compound & symmetry & functional & magnetic moment [μB per atom] \\
\hline
Nb8Mn3Fe5 & Pm-3m, No. 221 & SCAN & 0.38 \\